Calculated properties

Na2O in P42/mnm, tetragonal by HSE06 → highest Gamma-point phonon wavenumber of the calculated cell 401.5 cm⁻¹